Computed values

HfSiO₄ (hafnium silicate) [I4₁/amd, No. 141], substitutional C on the Si site (C_Si) | DFT-r2SCAN | distance from the C atom to its nearest neighbour, O (charge -2) 1.40 Å | displacement of the C atom from the lattice site (charge -2) 1.23 Å
thermal atomic layer deposition of rhodium on Rh(111) from cyclopentadienylbis(ethylene)rhodium(I) with N₂O as the co-reactant, doses: 10 Pa for 2 s then 100 Pa for 10 s, with 5 s purges | a mean-field microkinetic model on r2SCAN+rVV10//rev-vdW-DF2 (worse than guessing on published processes) (remark: this model missed its lab check; the model has no sink for the precursor's carbon, so any that stays limits growth; the slab's lower magnetic state isn't used; self-limited growth) | net Rh growth per cycle (400 °C) 2.9 atoms/nm²
clean (110) surface of NiAl, C atom (bonded to N and 2 C; 3.8 Å above the adsorbate-free surface's top heavy atom) of intact adsorbed benzotriazole, areal coverage of 1.08 per square nanometer | RPBE ΔSCF on r2SCAN+rVV10 geometries (remark: its lab check passed, but had no case like this) | core-level C 1s binding energy (from the Fermi level, calibrated to one measured line) 286.27 eV
amorphous Ga2O3, O atom (bonded to 3 Ga at 1.85 to 1.94 Å), defect-free, quenched sample 3 | HSE06 on r2SCAN geometries (remark: such values missed their lab check; a learned potential made the glass) | quadrupole coupling C_Q of ¹⁷O 4.96 MHz
clean (110) facet of W, Mo(CO)6 adsorbed on a full inhibitor layer of 1,3-dimethylimidazol-2-ylidene (bound by IMe → C5H7N2* + ½ H2; 3.4 per nm²), less one molecule per cell,, 1.48 nm² slab cell, gas phase at 10 Pa | transition-state theory on rev-vdW-DF2//r2SCAN+rVV10 (remark: not checked against measurements; the adsorbed molecule has taken so much charge that it has all but reacted; with estimated vibrations) | log10 of the equilibrium fractional coverage by the intact molecule, ignoring reactions (250 °C) 0.0
clean (0001) facet of Ru, tricarbonyl(2,3-dimethylbutadiene)ruthenium adsorbed on a full inhibitor layer of pyridine (bound by pyridine → pyridine*; 2.5 per nm²), less one molecule per cell,, 1.57 nm² slab cell, gas phase at 10 Pa | transition-state theory on r2SCAN+rVV10 (remark: not checked against measurements; with estimated vibrations) | log10 of the equilibrium fractional coverage by the intact molecule, ignoring reactions (250 °C) 0.0
amorphous In-Ga-Zn oxide (In:Ga:Zn = 5:1:3), In atom (bonded to 4 O; 3.60 Å from the defect) at an O vacancy (charge 0; the missing O was bonded to 1 Ga and 2 Zn; nearest metals Ga at 1.6 Å, Zn at 1.7 Å, Zn at 1.7 Å, Zn at 3.0 Å and Zn at 3.2 Å) | DFT-r2SCAN (remark: not checked against measurements; a learned potential made the glass; with the core hole its sign may differ) | initial-state In 1s binding-energy shift (relative to its element's mean in the defect-free film) 0.35 eV | initial-state In 1s binding-energy shift (relative to the same atom without the defect) 0.04 eV
gaseous Si(CF3)F2⁺, singlet, cation of: difluoro(trifluoromethyl)silicon | ωB97X-D3(BJ) | Hirshfeld charge on the Si atom 0.95 e | Hirshfeld charge on the trifluoromethyl ligand 0.19 e | Hirshfeld charge on each lone F on the central Si -0.07 e
zinc-blende gallium arsenide, substitutional Cl on the As site (Cl_As), in the q = +2 charge state | DFT-r2SCAN (remark: such values missed their lab check, which had only other elements; one k-point can split like atoms by about 0.3 eV) | initial-state Ga 2p binding-energy shift from the perfect crystal (one atom 2.7 Å from the defect's centre) 1.11 eV | initial-state Ga 2p binding-energy shift from the perfect crystal (mean over 3 atoms 2.8 Å from the defect's centre) 1.12 eV
polar orthorhombic (Pca21) ZrO2 with Ce on 6.25% of the cation sites, stress-free, one quasi-random Zr30Ce2O64 cell, uniform polarization reversal with the polar and spacer layers swapping roles | r2SCAN+rVV10 (remark: this method missed its lab check; real films switch at far lower fields) | intrinsic coercive field from the path's steepest slope (forward) 8.6 MV/cm | intrinsic coercive field from the path's steepest slope (backward) 8.5 MV/cm
an isolated pair of neutral Mn and Os atoms, lowest electronic state found, spin-unrestricted | scalar-relativistic r2SCAN | expectation value of S² (0.3 Å apart) 3.77 | expectation value of S² (0.35 Å apart) 3.76 | expectation value of S² (0.4 Å apart) 0.76 | expectation value of S² (0.45 Å apart) 0.75 | expectation value of S² (0.5 Å apart) 3.77 | expectation value of S² (0.6 Å apart) 8.75
SiC (4H polytype, (0001) surface, each top Si singly H-terminated), etch step (*C)2SiH2 + H(g) → (*C)SiH3 + *C• (H• breaking the Si-C back bond, from the Si side; once the site has reacted with 1 H2), computational cell spanning 0.98 nm² in the surface plane | HSE06-D3(BJ)//r2SCAN+rVV10 (remark: this method missed its lab check on barriers; a lower path may exist; on the hexagonally stacked one of this polytype's two terraces; other bonds change too; semilocal DFT tends to lower or remove radicals' barriers) | reverse barrier 0.29 eV